* La6BiAs2Te3 (C2/m): r2SCAN+rVV10 atomic volume 32.7 Å^3/atom
* Zr2NbIn (P4/mmm): r²SCAN atomic volume 21.3 Å^3/atom
* Mg2Ni7Al12 (P-6): r²SCAN CIELAB lightness L* 78, a* 3, yellowness (b*) 1, chroma (C*_ab) 3
* Ge7Si9 (P1): r2SCAN+SOC SOC-induced valence-band spin splitting 0.00 meV, conduction-electron spin splitting 0.00 meV